Simulation summary

CsLiSe (P4/nmm, #129) | PBEsol | density: 4.303 g/cm³ | mean distance to the nearest neighbour: 2.962 Å | lattice constant a: 4.641 Å | lattice constant c: 7.841 Å | mean distance from the Cs site to its 9 nearest neighbours: 3.578 Å
ordered BaS0.75Te0.25 (Pmmm, #47) | HSE06 | density: 4.501 g/cm³ | mean distance to the nearest neighbour: 3.227 Å | lattice constant a: 4.626 Å | lattice constant b: 6.618 Å | lattice constant c: 9.316 Å | mean distance from S to its 6 nearest neighbours: 3.264 Å
W2Te3Se (Cm) | r2SCAN+rVV10 | density: 9.368 g/cm³ | mean distance to the nearest neighbour: 2.628 Å | lattice constant a: 28.71 Å | lattice constant b: 3.477 Å | lattice constant c: 6.018 Å | β of the conventional cell: 101.8 °
Sc4YN5 (Immm, #71) | PBEsol | density: 4.754 g/cm³ | mean distance to the nearest neighbour: 2.238 Å | lattice constant a: 3.215 Å | lattice constant b: 4.569 Å | lattice constant c: 16.11 Å | mean distance from the Y site to its 6 nearest neighbours: 2.331 Å
ordered Zr0.5Ti0.5Si (Amm2, #38) | r2SCAN | density: 4.973 g/cm³ | mean distance to the nearest neighbour: 2.529 Å | lattice constant a: 3.679 Å | lattice constant b: 3.662 Å | lattice constant c: 9.680 Å | shortest distance from Ti to another atom: 2.664 Å
Zr6ZnP2 (P-62m, #189) | r2SCAN | density: 6.468 g/cm³ | mean distance to the nearest neighbour: 2.755 Å | lattice constant a: 7.310 Å | lattice constant c: 3.743 Å | mean distance from the Zn site to its 6 nearest neighbours: 2.657 Å
YCuTe2 (P2/m, #10) | r2SCAN | density: 6.033 g/cm³ | mean distance to the nearest neighbour: 2.716 Å | lattice constant a: 6.909 Å | lattice constant b: 4.334 Å | lattice constant c: 7.496 Å | β of the conventional cell: 91.01 °
Au2In2SeS3 (Cm, #8) | HSE06 | density: 5.983 g/cm³ | mean distance to the nearest neighbour: 2.376 Å | lattice constant a: 8.079 Å | lattice constant b: 8.113 Å | lattice constant c: 7.828 Å | β of the conventional cell: 120.2 °
CaICl (C2/m) | r2SCAN+D3(BJ) | density: 3.267 g/cm³ | mean distance to the nearest neighbour: 2.862 Å | lattice constant a: 27.01 Å | lattice constant b: 4.301 Å | lattice constant c: 7.322 Å | β of the conventional cell: 104.6 °
Zr2Ta5NbO12 (P1, #1) | r2SCAN | density: 8.137 g/cm³ | mean distance to the nearest neighbour: 2.049 Å | lattice constant a: 6.757 Å | lattice constant b: 6.764 Å | lattice constant c: 6.772 Å | mean distance from Nb to its 5 nearest neighbours: 2.158 Å
NaCl-type GaP | r2SCAN | density: 4.998 g/cm³ | mean distance to the nearest neighbour: 2.558 Å | lattice constant a: 5.115 Å | shortest distance from Ga to another atom: 2.558 Å; vs expt.: GaP (F-43m): density 4.1297 g/cm³ (single crystal, 300 K)
Sr4O2I3Br (Cm) | r2SCAN | density: 4.507 g/cm³ | mean distance to the nearest neighbour: 2.757 Å | lattice constant a: 14.84 Å | lattice constant b: 6.466 Å | lattice constant c: 7.480 Å | β of the conventional cell: 120.1 °
RbLiTl2BrCl3 (Pm, #6) | r2SCAN | density: 4.370 g/cm³ | mean distance to the nearest neighbour: 2.811 Å | lattice constant a: 8.015 Å | lattice constant b: 4.239 Å | lattice constant c: 8.166 Å | β of the conventional cell: 109.7 °
AgLa2Y (I-4m2, #119) | r2SCAN | density: 6.586 g/cm³ | mean distance to the nearest neighbour: 3.376 Å | lattice constant a: 4.775 Å | lattice constant c: 10.50 Å | mean distance from the Ag site to its 12 nearest neighbours: 3.491 Å
In3Ga3Sb5P (Cm, #8) | r2SCAN | density: 5.457 g/cm³ | mean distance to the nearest neighbour: 2.619 Å | lattice constant a: 16.45 Å | lattice constant b: 4.385 Å | lattice constant c: 10.47 Å | β of the conventional cell: 106.0 °
ordered AlSe0.5S0.5 (Pmn21, #31) | r2SCAN | density: 2.753 g/cm³ | mean distance to the nearest neighbour: 2.338 Å | lattice constant a: 3.726 Å | lattice constant b: 5.719 Å | lattice constant c: 9.339 Å | mean distance from the Al site to its 4 nearest neighbours: 2.424 Å